PdIrGe [P4/nmm], neutral vacancy on the germanium sublattice, cell size N_atoms = 24 by r2SCAN (remark: doubtful: the cell's symmetry or starting geometry may have kept it from a lower structure) => mean radial displacement of the defect's first coordination shell (positive outward) -0.143 Å, largest displacement magnitude among host-lattice atoms 0.202 Å